First-principles data

Crystal & Symmetry & Theory & V/N [Å^3/atom] \\
\hline
XeBr2 & P4/m & r2SCAN+rVV10 & 42.2 \\